First-principles data

Calculations on InSbS$_{3}$ (space group Pnma) with G0W0 from r²SCAN yield a G0W0 Fermi surface complexity factor for electrons of 1.9, a G₀W₀ conduction-band effective mass in the light-mass direction of 0.20 m0, a G0W0 electron effective mass along the heaviest direction of 1.83 m0, an assured electron complexity factor (G0W0) of 1.9 and an assured electron density-of-states effective mass (G0W0) of 0.65 m0.
With G0W0 from r²SCAN, we obtain for TaVO$_{5}$ (space group Pnma) a G0W0 Fermi surface complexity factor for electrons of 1, a G₀W₀ conduction-band effective mass in the light-mass direction of 0.67 m0, a G0W0 electron effective mass along the heaviest direction of 0.95 m0, an assured electron complexity factor (G0W0) of 1 and an assured electron density-of-states effective mass (G0W0) of 0.81 m0.
With G0W0 from r²SCAN, we obtain for Ag$_{2}$HgSiSe$_{2}$S$_{2}$ (space group C2) a G0W0 Fermi surface complexity factor for electrons of 1, a G₀W₀ conduction-band effective mass in the light-mass direction of 0.17 m0, a G0W0 electron effective mass along the heaviest direction of 0.23 m0, an assured electron complexity factor (G0W0) of 1 and an assured electron density-of-states effective mass (G0W0) of 0.18 m0.
Calculations on monoclinic RbTaO$_{3}$ with G0W0 from r²SCAN yield a G0W0 Fermi surface complexity factor for electrons of 1, a G₀W₀ conduction-band effective mass in the light-mass direction of 2.37 m0, a G0W0 electron effective mass along the heaviest direction of 18.91 m0, an assured electron complexity factor (G0W0) of 1 and an assured electron density-of-states effective mass (G0W0) of 3.53 m0.
Calculations on chalcopyrite AgAlSe2 (space group I-42d) with G0W0 from r²SCAN yield a G0W0 Fermi surface complexity factor for electrons of 1, a G₀W₀ conduction-band effective mass in the light-mass direction of 0.16 m0, a G0W0 electron effective mass along the heaviest direction of 0.17 m0, an assured electron complexity factor (G0W0) of 1 and an assured electron density-of-states effective mass (G0W0) of 0.16 m0.
With G0W0 from r²SCAN, we obtain for rock-salt PbPo a G0W0 Fermi surface complexity factor for electrons of 16.1, a G₀W₀ conduction-band effective mass in the light-mass direction of 0.10 m0, a G0W0 electron effective mass along the heaviest direction of 0.10 m0, an assured electron complexity factor (G0W0) of 16.1 and an assured electron density-of-states effective mass (G0W0) of 0.63 m0.
With G0W0 from r²SCAN, we obtain for SiSe (space group Cmc21) a G0W0 Fermi surface complexity factor for electrons of 2.1, a G₀W₀ conduction-band effective mass in the light-mass direction of 0.19 m0, a G0W0 electron effective mass along the heaviest direction of 3.38 m0, an assured electron complexity factor (G0W0) of 2.1 and an assured electron density-of-states effective mass (G0W0) of 0.67 m0.
Calculations on Ti$_{2}$SnO$_{6}$ (space group P4$_{2}$/mnm) with G0W0 from r²SCAN yield a G0W0 Fermi surface complexity factor for electrons of 1.4, a G₀W₀ conduction-band effective mass in the light-mass direction of 0.61 m0, a G0W0 electron effective mass along the heaviest direction of 2.41 m0, an assured electron complexity factor (G0W0) of 1.4 and an assured electron density-of-states effective mass (G0W0) of 1.53 m0.
With G0W0 from r²SCAN, we obtain for cubic BaZrO$_{3}$ a G0W0 Fermi surface complexity factor for electrons of 2.3, a G₀W₀ conduction-band effective mass in the light-mass direction of 0.57 m0, a G0W0 electron effective mass along the heaviest direction of 0.57 m0, an assured electron complexity factor (G0W0) of 2.3 and an assured electron density-of-states effective mass (G0W0) of 0.99 m0.
Calculations on Ag$_{2}$HgGeS$_{4}$ (space group Pna2$_{1}$) with G0W0 from r²SCAN yield a G0W0 Fermi surface complexity factor for electrons of 0.9, a G₀W₀ conduction-band effective mass in the light-mass direction of 0.15 m0, a G0W0 electron effective mass along the heaviest direction of 0.17 m0, an assured electron complexity factor (G0W0) of 0.9 and an assured electron density-of-states effective mass (G0W0) of 0.15 m0.
With G0W0 from r²SCAN, we obtain for In$_{2}$TiO$_{5}$ (space group Pnma) a G0W0 Fermi surface complexity factor for electrons of 1, a G₀W₀ conduction-band effective mass in the light-mass direction of 0.28 m0, a G0W0 electron effective mass along the heaviest direction of 0.34 m0, an assured electron complexity factor (G0W0) of 1 and an assured electron density-of-states effective mass (G0W0) of 0.29 m0.
Calculations on ordered MgSe$_{0.2}$S$_{0.8}$ (space group R-3m) with G0W0 from r²SCAN yield a G0W0 Fermi surface complexity factor for electrons of 3.1, a G₀W₀ conduction-band effective mass in the light-mass direction of 0.34 m0, a G0W0 electron effective mass along the heaviest direction of 0.34 m0, an assured electron complexity factor (G0W0) of 3.1 and an assured electron density-of-states effective mass (G0W0) of 0.71 m0.
With G0W0 from r²SCAN, we obtain for AgZn$_{2}$BO$_{4}$ (space group I-42m) a G0W0 Fermi surface complexity factor for electrons of 1, a G₀W₀ conduction-band effective mass in the light-mass direction of 0.29 m0, a G0W0 electron effective mass along the heaviest direction of 0.31 m0, an assured electron complexity factor (G0W0) of 1 and an assured electron density-of-states effective mass (G0W0) of 0.29 m0.
With G0W0 from r²SCAN, we obtain for AgInGeSe$_{4}$ (space group I-4) a G0W0 Fermi surface complexity factor for electrons of 0.9, a G₀W₀ conduction-band effective mass in the light-mass direction of 0.17 m0, a G0W0 electron effective mass along the heaviest direction of 0.18 m0, an assured electron complexity factor (G0W0) of 0.9 and an assured electron density-of-states effective mass (G0W0) of 0.16 m0.
With G0W0 from r²SCAN, we obtain for Ag$_{2}$CdSiTe$_{2}$Se$_{2}$ (space group C2) a G0W0 Fermi surface complexity factor for electrons of 0.9, a G₀W₀ conduction-band effective mass in the light-mass direction of 0.12 m0, a G0W0 electron effective mass along the heaviest direction of 0.14 m0, an assured electron complexity factor (G0W0) of 0.9 and an assured electron density-of-states effective mass (G0W0) of 0.12 m0.